At the optB88-vdW//rev-vdW-DF2 level, the reaction AlH(CH3)2* + TaF5* → AlH(CH3)2F* + TaF4* on the Al-terminated Al3Ta(110) surface (remark: this method puts whole depositions too far uphill) shows a reaction energy (each species adsorbed separately) of -0.47 eV.

At the optB88-vdW//r2SCAN+rVV10 level, the reaction RuO4 → RuO3* + O* at a full inhibitor layer of thiophene (bound by thiophene → C4H4S*; 2.5 per nm²) on pristine Ru(0001) (1.57 nm² cell) (remark: not checked against measurements; other bonds change too) shows a reaction energy (from the separated reactants to the adsorbed products) of -3.00 eV.

At the HSE06-D3(BJ)//r2SCAN+rVV10 level, the reaction [C4H9S]* + Ti(NMe2)4 → NMe2* + [C4H9S]Ti(NMe2)3 (Ti(NMe2)4 = tetrakis(dimethylamido)titanium) at a full inhibitor layer of butanethiol (bound by BuSH + OH* → C4H9S* + H2O; 2.7 per nm²) on amorphous TiO2 with 4.1 OH per nm² (1.46 nm² cell) (remark: not checked against measurements; one patch of a glass that a learned potential made) shows a reaction energy (from the separated reactants to the separated products) of 0.38 eV.

At the r2SCAN+rVV10//rev-vdW-DF2 level, the reaction CH* → C* + H* on Mo(110) (remark: not checked against measurements) shows a reaction energy (each species adsorbed separately) of -0.03 eV.

According to RPBE//r2SCAN+rVV10, the etch step (*Si)3SiF + F(g) → (*Si)2SiF2 + *Si• (F• breaking the Si-Si back bond) on Si(111) with every top Si atom bearing a single H (1.15 nm² cell) (remark: not checked against measurements) has a reaction energy (from the separated reactants to the product) of -3.12 eV.

According to r2SCAN on r2SCAN+rVV10 geometries, the reaction Si-O + H2 → Si-H + H-O of one molecule with one Si-O bond in amorphous SiO2 (at one 1.63 Å bond picked as typical, with the attacked Si bonded to 4 O, and the leaving O to 2 Si at an angle of 128° to the bond) (remark: the same calculation in r2SCAN+rVV10 missed its lab check on reaction energies; a learned potential made the glass) has a reaction energy (from the free gas and the empty glass, negative if favourable) of 1.73 eV.

At the RPBE//rev-vdW-DF2 level, the reaction Cu(dmap)* + H* → Cu* + Hdmap* on Cu(111) (Hdmap: 1-dimethylamino-2-propanol, dmap: 1-dimethylamino-2-propoxide) (remark: this method puts whole depositions too far uphill) shows a reaction energy (each species adsorbed separately) of 0.40 eV.

At the r2SCAN+rVV10//rev-vdW-DF2 level, dissociation of adsorbed RuCl2(CO)3 into RuCl(CO)3* and Cl* on Al-terminated RuAl(100) (remark: this method puts whole depositions too far uphill) shows a reaction energy (each species adsorbed separately) of -0.70 eV.